Computed values

B4 zinc monoxide, N on the O site, lowest formation energy configuration for each q | hybrid DFT (HSE06) (remark: not checked against measurements) | ΔEf (q = 0) at a hydrostatic volume change ΔV/V0 = -1.5% 14 meV | ΔEf (q = 0) at a hydrostatic volume change ΔV/V0 = +1.5% -22 meV | formation energy at -2% (001) biaxial strain relative to the unstrained crystal, q = 0 -17 meV | formation energy at +2% (001) biaxial strain relative to the unstrained crystal, q = 0 -107 meV | strain-induced shift in formation energy for the lowest-energy defect orientation, uniaxial stress along [100], -1% strain, q = 0 -7 meV | strain-induced shift in formation energy for the lowest-energy defect orientation, uniaxial stress along [100], +1% strain, q = 0 -20 meV
hexagonal gallium mononitride, P–vacancy complex (P_{N}–V_{N}), lowest formation energy configuration for each q | hybrid DFT (HSE06) (remark: not checked against measurements) | formation enthalpy change ΔHf of the defect (q = +1, EF = E_VBM) at -1.5% hydrostatic volumetric strain 245 meV | formation enthalpy change ΔHf of the defect (q = +1, EF = E_VBM) at +1.5% hydrostatic volumetric strain -251 meV | E_form(ε_biax = -2%) − E_form(ε_biax = 0), (001) plane, q = +1, EF = EV 434 meV | E_form(ε_biax = +2%) − E_form(ε_biax = 0), (001) plane, q = +1, EF = EV -367 meV | change in defect formation energy at -1% strain under uniaxial stress along [100] for charge state +1, most favorable orientation, Fermi level at the VBM 80 meV | change in defect formation energy at +1% strain under uniaxial stress along [100] for charge state +1, most favorable orientation, Fermi level at the VBM -78 meV
4H-carborundum, W on the Si site, lowest formation energy configuration for each q | hybrid DFT (HSE06) (remark: not checked against measurements) | ΔEf (q = 0) at a hydrostatic volume change ΔV/V0 = -1.5% 171 meV | ΔEf (q = 0) at a hydrostatic volume change ΔV/V0 = +1.5% -166 meV | formation energy at -2% (001) biaxial strain relative to the unstrained crystal, q = 0 496 meV | formation energy at +2% (001) biaxial strain relative to the unstrained crystal, q = 0 -492 meV | strain-induced shift in formation energy for the lowest-energy defect orientation, uniaxial stress along [100], -1% strain, q = 0 96 meV | strain-induced shift in formation energy for the lowest-energy defect orientation, uniaxial stress along [100], +1% strain, q = 0 -101 meV
indium gallium zinc oxide [P2/m, monoclinic], W–Zn complex (W_{In}–Zn_{Ga}), cation-ordered structure, lowest-energy configuration for each charge state | hybrid DFT (HSE06) (remark: the supercell may bias an open shell's anisotropy; not checked against measurements) | formation enthalpy change ΔHf of the defect (q = +1, EF = E_VBM) at -1.5% hydrostatic volumetric strain 66 meV | formation enthalpy change ΔHf of the defect (q = +1, EF = E_VBM) at +1.5% hydrostatic volumetric strain -76 meV | E_form(ε_biax = -2%) − E_form(ε_biax = 0), (001) plane, q = +1, EF = EV -168 meV | E_form(ε_biax = +2%) − E_form(ε_biax = 0), (001) plane, q = +1, EF = EV 176 meV | change in defect formation energy at -1% strain under uniaxial stress along [100], charge state +1, Fermi level at the VBM -10 meV | change in defect formation energy at +1% strain under uniaxial stress along [100], charge state +1, Fermi level at the VBM 6 meV
hexagonal lanthanum sesquioxide, Hf on the La site, lowest formation energy configuration for each q | hybrid DFT (HSE06) (remark: not checked against measurements) | formation enthalpy change ΔHf of the defect (q = -1, EF = E_VBM) at -1.5% hydrostatic volumetric strain -16 meV | formation enthalpy change ΔHf of the defect (q = -1, EF = E_VBM) at +1.5% hydrostatic volumetric strain -6 meV | E_form(ε_biax = -2%) − E_form(ε_biax = 0), (001) plane, q = -1, EF = EV -86 meV | E_form(ε_biax = +2%) − E_form(ε_biax = 0), (001) plane, q = -1, EF = EV -131 meV | change in defect formation energy at -1% strain under uniaxial stress along [100] for charge state -1, most favorable orientation, Fermi level at the VBM -66 meV | change in defect formation energy at +1% strain under uniaxial stress along [100] for charge state -1, most favorable orientation, Fermi level at the VBM -80 meV
zinc-blende aluminium arsenide [F-43m, cubic], H–H complex (H_{i}–H_{i}), lowest formation energy configuration for each q | hybrid DFT (HSE06) (remark: not checked against measurements) | ΔEf (q = 0) at a hydrostatic volume change ΔV/V0 = -1.5% 34 meV | ΔEf (q = 0) at a hydrostatic volume change ΔV/V0 = +1.5% -33 meV | ΔEf at -2% biaxial strain in the (001) plane, lowest-energy defect orientation, q = 0 44 meV | ΔEf at +2% biaxial strain in the (001) plane, lowest-energy defect orientation, q = 0 -59 meV | strain-induced shift in formation energy for the lowest-energy defect orientation, uniaxial stress along [110], -1% strain, q = 0 9 meV | strain-induced shift in formation energy for the lowest-energy defect orientation, uniaxial stress along [110], +1% strain, q = 0 -17 meV
beta-Ga2O3 [C2/m], Mn on Ga's site, in its lowest form at each charge | hybrid DFT (HSE06) (remark: the supercell may bias an open shell's anisotropy; not checked against measurements) | formation enthalpy change ΔHf of the defect (q = -1, EF = E_VBM) at -1.5% hydrostatic volumetric strain 122 meV | formation enthalpy change ΔHf of the defect (q = -1, EF = E_VBM) at +1.5% hydrostatic volumetric strain -122 meV | E_form(ε_biax = -2%) − E_form(ε_biax = 0), (001) plane, q = -1, EF = EV 234 meV | E_form(ε_biax = +2%) − E_form(ε_biax = 0), (001) plane, q = -1, EF = EV -363 meV | change in defect formation energy at -1% strain under uniaxial stress along [100], charge state -1, Fermi level at the VBM 28 meV | change in defect formation energy at +1% strain under uniaxial stress along [100], charge state -1, Fermi level at the VBM -31 meV
C [Fd-3m], Al on C's site next to a vacancy of C, in its lowest form at each charge | hybrid DFT (HSE06) | formation enthalpy change ΔHf of the defect (q = -1, EF = E_VBM) at -1.5% hydrostatic volumetric strain 209 meV | formation enthalpy change ΔHf of the defect (q = -1, EF = E_VBM) at +1.5% hydrostatic volumetric strain -212 meV | formation energy relative to the unstrained crystal at -2% biaxial strain in the (001) plane, most stable orientation, defect charge -1, Fermi energy at the valence band edge 303 meV | formation energy relative to the unstrained crystal at +2% biaxial strain in the (001) plane, most stable orientation, defect charge -1, Fermi energy at the valence band edge -788 meV | change in defect formation energy at -1% strain under uniaxial stress along [110] for charge state -1, most favorable orientation, Fermi level at the VBM -57 meV | change in defect formation energy at +1% strain under uniaxial stress along [110] for charge state -1, most favorable orientation, Fermi level at the VBM -313 meV
B31 nickel monosilicide, Cd on the Ni site | DFT-PBEsol (remark: not checked against measurements) | ΔEf at a hydrostatic volume change ΔV/V0 = -1.5% 211 meV | ΔEf at a hydrostatic volume change ΔV/V0 = +1.5% -205 meV | change in defect formation energy at -2% biaxial strain in the (001) plane 360 meV | change in defect formation energy at +2% biaxial strain in the (001) plane -342 meV | ΔE^f (σ ∥ [100], ε = -1%) 44 meV | ΔE^f (σ ∥ [100], ε = +1%) -45 meV
bcc elemental iron [Im-3m, cubic], substitutional Co impurity | RPBE (remark: this method missed its lab check) | ΔEf at a hydrostatic volume change ΔV/V0 = -1.5% 23 meV | ΔEf at a hydrostatic volume change ΔV/V0 = +1.5% -23 meV | change in defect formation energy at -2% biaxial strain in the (110) plane 36 meV | change in defect formation energy at +2% biaxial strain in the (110) plane -33 meV | ΔE^f (σ ∥ [100], ε = -1%) 4 meV | ΔE^f (σ ∥ [100], ε = +1%) -5 meV
anatase TiO2 [I41/amd], Al on Ti's site next to a vacancy of O, in its lowest form at each charge | hybrid DFT (HSE06) (remark: the supercell may bias an open shell's anisotropy; it may have changed its form; not checked against measurements) | formation enthalpy change ΔHf of the defect (q = +2, EF = E_VBM) at -1.5% hydrostatic volumetric strain 114 meV | E_form(ε_biax = -2%) − E_form(ε_biax = 0), (001) plane, q = +2, EF = EV -123 meV
monoclinic HfO2 [P21/c], vanadium (V, which isn't a vacancy) on Hf's site, in its lowest form at each charge | hybrid DFT (HSE06) (remark: not checked against measurements) | formation enthalpy change ΔHf of the defect (q = +1, EF = E_VBM) at -1.5% hydrostatic volumetric strain -91 meV | formation enthalpy change ΔHf of the defect (q = +1, EF = E_VBM) at +1.5% hydrostatic volumetric strain 53 meV | E_form(ε_biax = -2%) − E_form(ε_biax = 0), (001) plane, q = +1, EF = EV -522 meV | E_form(ε_biax = +2%) − E_form(ε_biax = 0), (001) plane, q = +1, EF = EV 288 meV | change in defect formation energy at -1% strain under uniaxial stress along [100], charge state +1, Fermi level at the VBM -75 meV | change in defect formation energy at +1% strain under uniaxial stress along [100], charge state +1, Fermi level at the VBM 70 meV
face-centered cubic gold, substitutional Li impurity | DFT-PBEsol (remark: this method missed its lab check) | ΔEf at a hydrostatic volume change ΔV/V0 = -1.5% -64 meV | ΔEf at a hydrostatic volume change ΔV/V0 = +1.5% 55 meV | change in defect formation energy at -2% biaxial strain in the (111) plane -63 meV | change in defect formation energy at +2% biaxial strain in the (111) plane 40 meV | ΔE^f (σ ∥ [100], ε = -1%) -3 meV | ΔE^f (σ ∥ [100], ε = +1%) 2 meV
B20 CoSi [P213], Sb on Co's site | DFT-PBEsol (remark: not checked against measurements) | ΔEf at a hydrostatic volume change ΔV/V0 = -1.5% 367 meV | ΔEf at a hydrostatic volume change ΔV/V0 = +1.5% -356 meV | change in defect formation energy at -2% biaxial strain in the (001) plane 591 meV | change in defect formation energy at +2% biaxial strain in the (001) plane -578 meV | ΔE^f (σ ∥ [100], ε = -1%) 105 meV | ΔE^f (σ ∥ [100], ε = +1%) -106 meV
elemental silicon-I, substitutional Bi impurity, lowest formation energy configuration for each q | hybrid DFT (HSE06) | ΔEf (q = 0) at a hydrostatic volume change ΔV/V0 = -1.5% 123 meV | ΔEf (q = 0) at a hydrostatic volume change ΔV/V0 = +1.5% -120 meV
zinc-blende ZnS, Ge on the Zn site, lowest formation energy configuration for each q | hybrid DFT (HSE06) (remark: not checked against measurements) | formation enthalpy change ΔHf of the defect (q = +1, EF = E_VBM) at -1.5% hydrostatic volumetric strain 72 meV | E_form(ε_biax = -2%) − E_form(ε_biax = 0), (001) plane, q = +1, EF = EV 131 meV
α-Al2O3 [R-3c], Rh on Al's site, in its lowest form at each charge | hybrid DFT (HSE06) (remark: not checked against measurements) | ΔEf (q = 0) at a hydrostatic volume change ΔV/V0 = -1.5% 132 meV | ΔEf (q = 0) at a hydrostatic volume change ΔV/V0 = +1.5% -126 meV | formation energy at -2% (001) biaxial strain relative to the unstrained crystal, q = 0 269 meV | formation energy at +2% (001) biaxial strain relative to the unstrained crystal, q = 0 -277 meV | strain-induced shift in formation energy for the lowest-energy defect orientation, uniaxial stress along [100], -1% strain, q = 0 48 meV | strain-induced shift in formation energy for the lowest-energy defect orientation, uniaxial stress along [100], +1% strain, q = 0 -48 meV
monoclinic ZrO2 [P21/c], Pb on Zr's site, in its lowest form at each charge | hybrid DFT (HSE06) (remark: the supercell may bias an open shell's anisotropy; not checked against measurements) | formation enthalpy change ΔHf of the defect (q = +1, EF = E_VBM) at -1.5% hydrostatic volumetric strain 91 meV | formation enthalpy change ΔHf of the defect (q = +1, EF = E_VBM) at +1.5% hydrostatic volumetric strain -98 meV | E_form(ε_biax = -2%) − E_form(ε_biax = 0), (001) plane, q = +1, EF = EV 26 meV | E_form(ε_biax = +2%) − E_form(ε_biax = 0), (001) plane, q = +1, EF = EV -123 meV | change in defect formation energy at -1% strain under uniaxial stress along [100], charge state +1, Fermi level at the VBM 9 meV | change in defect formation energy at +1% strain under uniaxial stress along [100], charge state +1, Fermi level at the VBM -16 meV
fluorite-type cobalt disilicide [Fm-3m, cubic], P on the Si site | DFT-PBEsol (remark: not checked against measurements) | ΔEf at a hydrostatic volume change ΔV/V0 = -1.5% -22 meV | ΔEf at a hydrostatic volume change ΔV/V0 = +1.5% 21 meV | change in defect formation energy at -2% biaxial strain in the (001) plane -26 meV | change in defect formation energy at +2% biaxial strain in the (001) plane 14 meV | ΔE^f (σ ∥ [100], ε = -1%) -4 meV | ΔE^f (σ ∥ [100], ε = +1%) 3 meV
theta-copper dialuminide, Ge on the Al site | DFT-PBEsol (remark: not checked against measurements) | ΔEf at a hydrostatic volume change ΔV/V0 = -1.5% 10 meV | ΔEf at a hydrostatic volume change ΔV/V0 = +1.5% -9 meV | change in defect formation energy at -2% biaxial strain in the (001) plane -12 meV | change in defect formation energy at +2% biaxial strain in the (001) plane 35 meV | ΔE^f (σ ∥ [100], ε = -1%) -4 meV | ΔE^f (σ ∥ [100], ε = +1%) 7 meV
wurtzite aluminium nitride [P63mc, hexagonal], Zr on the Al site, lowest formation energy configuration for each q | hybrid DFT (HSE06) (remark: not checked against measurements) | formation enthalpy change ΔHf of the defect (q = +1, EF = E_VBM) at -1.5% hydrostatic volumetric strain 169 meV | formation enthalpy change ΔHf of the defect (q = +1, EF = E_VBM) at +1.5% hydrostatic volumetric strain -163 meV | E_form(ε_biax = -2%) − E_form(ε_biax = 0), (001) plane, q = +1, EF = EV 253 meV | E_form(ε_biax = +2%) − E_form(ε_biax = 0), (001) plane, q = +1, EF = EV -259 meV | change in defect formation energy at -1% strain under uniaxial stress along [100] for charge state +1, most favorable orientation, Fermi level at the VBM 40 meV | change in defect formation energy at +1% strain under uniaxial stress along [100] for charge state +1, most favorable orientation, Fermi level at the VBM -45 meV
cubic gallium monoarsenide, As–H complex (As_{Ga}–H_{i}), lowest formation energy configuration for each q | hybrid DFT (HSE06) | formation enthalpy change ΔHf of the defect (q = +1, EF = E_VBM) at -1.5% hydrostatic volumetric strain 80 meV | formation enthalpy change ΔHf of the defect (q = +1, EF = E_VBM) at +1.5% hydrostatic volumetric strain -78 meV | formation energy relative to the unstrained crystal at -2% biaxial strain in the (001) plane, most stable orientation, defect charge +1, Fermi energy at the valence band edge 194 meV | formation energy relative to the unstrained crystal at +2% biaxial strain in the (001) plane, most stable orientation, defect charge +1, Fermi energy at the valence band edge 9 meV | change in defect formation energy at -1% strain under uniaxial stress along [110] for charge state +1, most favorable orientation, Fermi level at the VBM 63 meV | change in defect formation energy at +1% strain under uniaxial stress along [110] for charge state +1, most favorable orientation, Fermi level at the VBM -23 meV
bixbyite In2O3 [Ia-3], C on O's site next to C on O's site, in its lowest form at each charge | hybrid DFT (HSE06) (remark: not checked against measurements) | formation enthalpy change ΔHf of the defect (q = +2, EF = E_VBM) at -1.5% hydrostatic volumetric strain 170 meV | formation enthalpy change ΔHf of the defect (q = +2, EF = E_VBM) at +1.5% hydrostatic volumetric strain -172 meV | formation energy relative to the unstrained crystal at -2% biaxial strain in the (001) plane, most stable orientation, defect charge +2, Fermi energy at the valence band edge 70 meV | formation energy relative to the unstrained crystal at +2% biaxial strain in the (001) plane, most stable orientation, defect charge +2, Fermi energy at the valence band edge -364 meV | change in defect formation energy at -1% strain under uniaxial stress along [110] for charge state +2, most favorable orientation, Fermi level at the VBM -24 meV | change in defect formation energy at +1% strain under uniaxial stress along [110] for charge state +2, most favorable orientation, Fermi level at the VBM -65 meV
rock-salt TiN [Fm-3m], O on N's site | DFT-PBEsol (remark: not checked against measurements) | ΔEf at a hydrostatic volume change ΔV/V0 = -1.5% 23 meV | ΔEf at a hydrostatic volume change ΔV/V0 = +1.5% -24 meV | change in defect formation energy at -2% biaxial strain in the (001) plane 44 meV | change in defect formation energy at +2% biaxial strain in the (001) plane -60 meV | ΔE^f (σ ∥ [100], ε = -1%) 10 meV | ΔE^f (σ ∥ [100], ε = +1%) -11 meV
HfSiO4 [I41/amd], Sb on Hf's site, in its lowest form at each charge | hybrid DFT (HSE06) (remark: not checked against measurements) | formation enthalpy change ΔHf of the defect (q = +1, EF = E_VBM) at -1.5% hydrostatic volumetric strain -103 meV | formation enthalpy change ΔHf of the defect (q = +1, EF = E_VBM) at +1.5% hydrostatic volumetric strain 98 meV | E_form(ε_biax = -2%) − E_form(ε_biax = 0), (001) plane, q = +1, EF = EV -274 meV | E_form(ε_biax = +2%) − E_form(ε_biax = 0), (001) plane, q = +1, EF = EV 230 meV | change in defect formation energy at -1% strain under uniaxial stress along [100], charge state +1, Fermi level at the VBM -60 meV | change in defect formation energy at +1% strain under uniaxial stress along [100], charge state +1, Fermi level at the VBM 58 meV
cubic yttrium sesquioxide [Ia-3, cubic], O–O complex (O_{i}–O_{i}), lowest formation energy configuration for each q | hybrid DFT (HSE06) (remark: not checked against measurements) | formation enthalpy change ΔHf of the defect (q = -2, EF = E_VBM) at -1.5% hydrostatic volumetric strain 260 meV | formation enthalpy change ΔHf of the defect (q = -2, EF = E_VBM) at +1.5% hydrostatic volumetric strain -253 meV | formation energy relative to the unstrained crystal at -2% biaxial strain in the (001) plane, most stable orientation, defect charge -2, Fermi energy at the valence band edge 256 meV | formation energy relative to the unstrained crystal at +2% biaxial strain in the (001) plane, most stable orientation, defect charge -2, Fermi energy at the valence band edge -495 meV | change in defect formation energy at -1% strain under uniaxial stress along [110] for charge state -2, most favorable orientation, Fermi level at the VBM 26 meV | change in defect formation energy at +1% strain under uniaxial stress along [110] for charge state -2, most favorable orientation, Fermi level at the VBM -145 meV
rutile germanium(IV) oxide, As–H complex (As_{Ge}–H_{i}), lowest formation energy configuration for each q | hybrid DFT (HSE06) (remark: the pair may not be bound; not checked against measurements) | formation enthalpy change ΔHf of the defect (q = +2, EF = E_VBM) at -1.5% hydrostatic volumetric strain 74 meV | formation enthalpy change ΔHf of the defect (q = +2, EF = E_VBM) at +1.5% hydrostatic volumetric strain -79 meV | E_form(ε_biax = -2%) − E_form(ε_biax = 0), (001) plane, q = +2, EF = EV 145 meV | E_form(ε_biax = +2%) − E_form(ε_biax = 0), (001) plane, q = +2, EF = EV -248 meV | change in defect formation energy at -1% strain under uniaxial stress along [100] for charge state +2, most favorable orientation, Fermi level at the VBM -27 meV | change in defect formation energy at +1% strain under uniaxial stress along [100] for charge state +2, most favorable orientation, Fermi level at the VBM -78 meV
diamond-cubic germanium [Fd-3m, cubic], B–P complex (B_{Ge}–P_{Ge}), lowest formation energy configuration for each q | hybrid DFT (HSE06) | ΔEf (q = 0) at a hydrostatic volume change ΔV/V0 = -1.5% -198 meV | ΔEf (q = 0) at a hydrostatic volume change ΔV/V0 = +1.5% 189 meV | ΔEf at -2% biaxial strain in the (001) plane, lowest-energy defect orientation, q = 0 -351 meV | ΔEf at +2% biaxial strain in the (001) plane, lowest-energy defect orientation, q = 0 322 meV | strain-induced shift in formation energy for the lowest-energy defect orientation, uniaxial stress along [110], -1% strain, q = 0 -86 meV | strain-induced shift in formation energy for the lowest-energy defect orientation, uniaxial stress along [110], +1% strain, q = 0 78 meV
HfZrO4 [Pc], Co on Hf's site, an ordered alloy, in its lowest form at each charge | hybrid DFT (HSE06) (remark: the supercell may bias an open shell's anisotropy; not checked against measurements) | formation enthalpy change ΔHf of the defect (q = -3, EF = E_VBM) at -1.5% hydrostatic volumetric strain 122 meV | formation enthalpy change ΔHf of the defect (q = -3, EF = E_VBM) at +1.5% hydrostatic volumetric strain -124 meV | E_form(ε_biax = -2%) − E_form(ε_biax = 0), (001) plane, q = -3, EF = EV 15 meV | E_form(ε_biax = +2%) − E_form(ε_biax = 0), (001) plane, q = -3, EF = EV -122 meV | change in defect formation energy at -1% strain under uniaxial stress along [100], charge state -3, Fermi level at the VBM -42 meV | change in defect formation energy at +1% strain under uniaxial stress along [100], charge state -3, Fermi level at the VBM 29 meV
α-quartz silicon(IV) oxide, Ir interstitial, lowest formation energy configuration for each q | hybrid DFT (HSE06) (remark: the supercell may bias an open shell's anisotropy; not checked against measurements) | ΔEf (q = 0) at a hydrostatic volume change ΔV/V0 = -1.5% 95 meV | ΔEf (q = 0) at a hydrostatic volume change ΔV/V0 = +1.5% -92 meV | formation energy at -2% (001) biaxial strain relative to the unstrained crystal, q = 0 185 meV | formation energy at +2% (001) biaxial strain relative to the unstrained crystal, q = 0 -185 meV | strain-induced shift in formation energy for the lowest-energy defect orientation, uniaxial stress along [100], -1% strain, q = 0 28 meV | strain-induced shift in formation energy for the lowest-energy defect orientation, uniaxial stress along [100], +1% strain, q = 0 -63 meV
fluorite calcium difluoride, O–vacancy complex (O_{F}–V_{Ca}), lowest formation energy configuration for each q | hybrid DFT (HSE06) (remark: the supercell may bias an open shell's anisotropy; not checked against measurements) | formation enthalpy change ΔHf of the defect (q = -2, EF = E_VBM) at -1.5% hydrostatic volumetric strain 156 meV | formation enthalpy change ΔHf of the defect (q = -2, EF = E_VBM) at +1.5% hydrostatic volumetric strain -163 meV | formation energy relative to the unstrained crystal at -2% biaxial strain in the (001) plane, most stable orientation, defect charge -2, Fermi energy at the valence band edge 151 meV | formation energy relative to the unstrained crystal at +2% biaxial strain in the (001) plane, most stable orientation, defect charge -2, Fermi energy at the valence band edge -585 meV | change in defect formation energy at -1% strain under uniaxial stress along [110] for charge state -2, most favorable orientation, Fermi level at the VBM 22 meV | change in defect formation energy at +1% strain under uniaxial stress along [110] for charge state -2, most favorable orientation, Fermi level at the VBM -74 meV
zirconium(IV) silicate [I41/amd, tetragonal], oxygen–silicon divacancy (V_{O}–V_{Si}), lowest formation energy configuration for each q | hybrid DFT (HSE06) (remark: not checked against measurements) | formation enthalpy change ΔHf of the defect (q = -2, EF = E_VBM) at -1.5% hydrostatic volumetric strain 122 meV | formation enthalpy change ΔHf of the defect (q = -2, EF = E_VBM) at +1.5% hydrostatic volumetric strain -159 meV | E_form(ε_biax = -2%) − E_form(ε_biax = 0), (001) plane, q = -2, EF = EV 129 meV | E_form(ε_biax = +2%) − E_form(ε_biax = 0), (001) plane, q = -2, EF = EV -287 meV | change in defect formation energy at -1% strain under uniaxial stress along [100] for charge state -2, most favorable orientation, Fermi level at the VBM -2 meV | change in defect formation energy at +1% strain under uniaxial stress along [100] for charge state -2, most favorable orientation, Fermi level at the VBM -100 meV